Simulation summary

r2SCAN predicts that ZnNaF₄ in P2₁/c, No. 14 has an electron density of states mass of 8.8 m_e, an effective density of conduction states at 300 K of 6.6e+20 per cm³, a distance to the next conduction band of its spin of 0.00 eV, a hole mass of 6.9 m_e, a hole density of states mass of 11 m_e and an effective density of valence states at 300 K of 9.2e+20 per cm³.
r²SCAN+U gives MoFr₃F₈ in I4̄2m, No. 121 an electron density of states mass of 2.2 m_e, an effective density of conduction states at 300 K of 8.1e+19 per cm³, a distance to the next conduction band of its spin of 0.63 eV, a distance to the conduction bottom of the other spin of 0.41 eV, a hole mass of 19 m_e and a hole density of states mass of 12 m_e.
r²SCAN+rVV10 predicts that Fr2NaNdBr6 in Fm-3m has an electron density of states mass of 4.2 m_e, an effective density of conduction states at 300 K of 2.1e+20 per cm³, a distance to the next conduction band of 0.00 eV, a hole mass of 1.9 m_e, a hole density of states mass of 7.6 m_e and an effective density of valence states at 300 K of 5.3e+20 per cm³.
r²SCAN+rVV10 predicts that MgRb₃Cs₃Cl₈ in R3̄m, No. 166 has an electron density of states mass of 0.55 m_e, an effective density of conduction states at 300 K of 1e+19 per cm³, a distance to the next conduction band of 1.25 eV, a hole mass of 3.9 m_e, a hole density of states mass of 11 m_e and an effective density of valence states at 300 K of 9.1e+20 per cm³.
r²SCAN+rVV10 predicts that C₂₀H₂₀AgF₆N₄Sb in I4̄, No. 82 has an electron density of states mass of 2.6 m_e, an effective density of conduction states at 300 K of 1.1e+20 per cm³, a distance to the next conduction band of 0.23 eV, a hole density of states mass of 25 m_e, an effective density of valence states at 300 K of 3.2e+21 per cm³ and a distance to the next valence band of 0.27 eV.
r2SCAN gives BiIr₂Zr₂Sb in Pm, No. 6 an electron density of states mass of 0.22 m_e, an effective density of conduction states at 300 K of 2.6e+18 per cm³, a distance to the next conduction band of 0.37 eV, a hole mass of 0.59 m_e, a hole density of states mass of 1.7 m_e and an effective density of valence states at 300 K of 5.4e+19 per cm³.
r²SCAN+rVV10 predicts that La₄N₂SeS₂ in C2/m, No. 12 has an electron density of states mass of 1.8 m_e, an effective density of conduction states at 300 K of 6.1e+19 per cm³, a distance to the next conduction band of 1.14 eV, a hole mass of 0.88 m_e, a hole density of states mass of 1.3 m_e and an effective density of valence states at 300 K of 3.7e+19 per cm³.
r2SCAN gives K₅CuO₅C in Aem2, No. 39 an electron density of states mass of 1.5 m_e, an effective density of conduction states at 300 K of 4.6e+19 per cm³, a distance to the next conduction band of 0.04 eV, a hole mass of 8.8 m_e, a hole density of states mass of 11 m_e and an effective density of valence states at 300 K of 8.7e+20 per cm³.
r²SCAN+rVV10 gives Ag₃Gd₂CsSe₅ in Cmcm, No. 63 an electron density of states mass of 0.28 m_e, an effective density of conduction states at 300 K of 3.7e+18 per cm³, a distance to the next conduction band of its spin of 0.28 eV, a hole mass of 0.61 m_e, a hole density of states mass of 0.78 m_e and an effective density of valence states at 300 K of 1.7e+19 per cm³.
r²SCAN+rVV10 gives Sc₂TmTl₃Te₆ in C2/m, No. 12 an electron density of states mass of 4.0 m_e, an effective density of conduction states at 300 K of 2e+20 per cm³, a distance to the next conduction band of 0.06 eV, a hole mass of 0.20 m_e, a hole density of states mass of 0.21 m_e and an effective density of valence states at 300 K of 2.4e+18 per cm³.
r²SCAN+U predicts that Li2V3SbO8 in R-3m has an electron density of states mass of 22 m_e, an effective density of conduction states at 300 K of 2.5e+21 per cm³, a distance to the next conduction band of its spin of 0.00 eV, a hole mass of 21 m_e, a hole density of states mass of 24 m_e and an effective density of valence states at 300 K of 2.9e+21 per cm³.
r2SCAN gives In₂CuLiS₄ in I4̄, No. 82 an electron density of states mass of 0.20 m_e, an effective density of conduction states at 300 K of 2.3e+18 per cm³, a distance to the next conduction band of 1.54 eV, a hole mass of 1.5 m_e, a hole density of states mass of 4.2 m_e and an effective density of valence states at 300 K of 2.1e+20 per cm³.